TaLaSr2O6 (#12)
functional: RS-DDH
calculated band gap Eg: 5.85 eV

Ag2YLaSr2Se6 (#8)
functional: SevenNet-l3i5 (machine-learned potential)
heat of formation: -1.53 eV per atom

PbFe2Ca3O9 (#164)
functional: r²SCAN
remark: doubtful: two programs disagree under PBEsol
cell length c: 7.646 Å

Au3Mo2Mg (#123)
functional: r2SCAN+SOC
cell volume per atom: 16.3 A^3/atom

Cd3S2Se (#157)
functional: GGA-PBEsol
cell volume per atom: 25.8 A^3/atom

TiHfSi2S8 (#119), -1.5% uniaxial deformation along [100]
functional: rev-vdW-DF2
elastic strain energy: 2.099 meV atom⁻¹
uniaxial stress σ (positive in tension): -2.188 GPa

PdGaSn (F-43m), on the lattice of PdAlSn
functional: HSE
lowest zone-centre optic mode frequency (negative when imaginary): 137.5 cm-1

ZnCdSeTe (#160), +0.8% isotropic strain within the (10-10) plane
functional: SCAN+rVV10
cell volume per atom: 28.3 A^3/atom

NiTi (P21/m), -1% uniaxial strain along [100]
functional: GGA-PBEsol
D(E) averaged from about 0.2 eV below to about 0.2 eV above EF: 0.694 states/eV per atom
Fermi velocity averaged over the Fermi surface: 2.063 10⁵ m/s
elastic strain energy: 0.472 meV atom⁻¹
uniaxial stress σ (positive in tension): -1.170 GPa

TaZr2W2Mo (Amm2)
functional: DFT-LDA
remark: doubtful: it includes the strain energy of another functional's geometry
heat of formation: 0.08 eV per atom

Mg3NiO4 (Pm-3m), +3% uniaxial strain along [110]
functional: HSE
cell volume per atom: 9.4 A^3/atom

Cu2AlIr (#99)
functional: WC
D(E) averaged from about 0.2 eV below to about 0.2 eV above EF: 0.305 states/eV per atom
Fermi velocity averaged over the Fermi surface: 6.111 10⁵ m/s

SnMn2ZnO6 (#146)
functional: DFT-LDA
remark: doubtful: it includes the strain energy of another functional's geometry
heat of formation: -1.78 eV per atom

SnCaNaK (#216)
functional: TASK
hole conductivity effective mass (directional harmonic mean): 0.518 m₀

Cu2SiSe3 (#44), under 0.5 GPa
functional: r²SCAN
longest Si–X distance (X = first-shell neighbor): 2.421 Å
relative volume variation: -0.682 %

Nb2YGe2 (#139)
functional: HSE
cell volume per atom: 19.4 A^3/atom

NaCsH2I4 (#97)
functional: r²SCAN
remark: without LO-TO splitting
highest Γ-point phonon frequency: 746 cm-1

GaHg2CuSe4 (#121)
functional: GGA-PBEsol
lowest zone-centre optic mode frequency (negative when imaginary): 34.17 cm-1
orientation-averaged phonon thermal conductivity at 300 K: 1.631 W/m-K
κph(300 K) perpendicular to the c axis: 1.874 W/m-K
Tr(κL)/3 at 300 K with zero isotopic mass variance: 1.640 W/m-K

LiAu4 (#139)
functional: GGA-PBEsol
D(E) averaged from about 0.2 eV below to about 0.2 eV above EF: 0.285 states/eV per atom
ħω_p (directional average): 7.887 eV
intraband plasma energy for polarisation parallel to the basal plane: 8.617 eV
c-axis unscreened plasma energy: 6.173 eV
⟨ρλ⟩ (orientational average): 9.883 10⁻¹⁶ Ω m²
ρ0λ within the basal plane: 8.499 10⁻¹⁶ Ω m²

Rb2SeCl4IBr (#107)
functional: WC
remark: doubtful: it includes the strain energy of another functional's geometry
formation energy referenced to the I4/mmm phases of Rb2SeCl4Br2 and Rb2SeCl4I2: 3.476 meV atom⁻¹

SnCd4SSe4 (#160)
functional: GGA-PBEsol
D(E) averaged from about 0.2 eV below to about 0.2 eV above EF: 0.118 states/eV per atom

TlGa3O4Cl4 (Fmm2)
functional: rVV10
cell volume per atom: 17.8 A^3/atom

Si2CGe (I-42d)
functional: r²SCAN
lattice constant a: 4.971 Å
cell length c: 9.643 Å
volumetric mass density: 3.925 g/cm³
average nearest-neighbor distance: 2.049 Å

HgZnMgO3 (#10), +1% uniaxial deformation along [001]
functional: GGA-PBEsol
lowest zone-centre optic mode frequency (negative when imaginary): 64.95 cm-1